First-principles data

* Ti6Mn5Si (Pmmn), (011) surface, ending in Si over 2 Ti: r²SCAN work function φ 3.8 eV